Formula  Symmetry  Functional  Result
Nb3W2Si3C  P63/mcm, hexagonal  r2SCAN+rVV10  net moment 0.0 μB per atom
BeSiP2  R32, rhombohedral  DFT-HSE06  volume 21 Å³ per atom